[DFT-LDA] Sr-doped polar orthorhombic ZrO2 (Pca2₁) with Sr on 3.12% of cation sites and charge-compensating vacancies on 1.56% of O sites, film orientation (111), biaxial strain -2%, one Zr31SrO63 SQS, switching path: uniform, polar ↔ spacer layer swap (remark: the same calculation in r2SCAN+rVV10 missed its lab check; real films switch at far lower fields): intrinsic coercive field from the maximum slope of the switching path, forward = 9.6 MV/cm, homogeneous-switching coercive field from the path's steepest slope, backward = 7.1 MV/cm
[optB88-vdW//r2SCAN+rVV10] H-capped silicon (100)-(2×1) surface, one H on each atom of the dimers, butanethiol adsorbed, in-plane cell area 1.18 nm² (remark: not checked against measurements): E_ads of the molecule (negative = bound) = -0.51 eV
[PBE0-D3(BJ)] the gas-phase reaction Sn(NMe2)3(OH) → Sn(NMe2)3 + OH: d(Sn-O) to the leaving ligand in the reactant = 1.973 Å, sum of Wiberg-Mayer bond orders to the leaving ligand = 0.71, compliance-based force constant of the bond that breaks = 308 N/m, Bader charge of the leaving ligand in the reactant = -0.65 e, electronic bond dissociation energy without fragment relaxation = 390 kJ mol⁻¹
[PBEsol ΔSCF on r2SCAN+rVV10 geometries] hydroxylated monoclinic HfO2(-111), with 2.3 terminal OH and 2.3 bridging OH per nm², O atom (bonded to H and C; donating an H bond to O) of intact adsorbed EtCOOH, coverage 0.76 per nm² (remark: not checked against measurements; at best metastable, as a reacted form is lower): core-level O 1s binding-energy shift (relative to O bonded to H and C in gaseous EtCOOH) = -1.86 eV